1. ZrTi3Ge2 in Fmm2: PET-OMAD-S (machine-learned potential) bulk modulus 121 GPa
2. Mo3MnAl2C2 in P3m1: PET-OMat-S (machine-learned potential) bulk modulus 174 GPa